Simulation summary

Q: What does r2SCAN meta-GGA give for O substituting for N (site 3 of 3) in Ti5NbC3N3 (P3m1) (1 in 12)?
A: The ΔE_sub is -1.98 eV.

Q: What does r²SCAN+SOC give for Bi incorporated on the As sublattice in Cu3AsSSe3 (Cm, no. 8) (1/4 substitution) (remark: doubtful: it includes the strain energy of another functional's geometry)?
A: The ΔE_sub is 0.13 eV.

Task: estimate the r2SCAN meta-GGA result for Au incorporated on the Si sublattice in SiC2N4 (Pn-3m, no. 224) (1/8 substitution).
Answer: ΔE_sub 10.59 eV

Task: estimate the DFT (PBEsol) result for Co incorporated on the Ru sublattice in Sn2NiRuTa2 (I-42d, no. 122) (1/4 substitution) (remark: doubtful: it relaxed to a cell whose proportions differ from the given one's by over 8%).
Answer: ΔE_sub 0.10 eV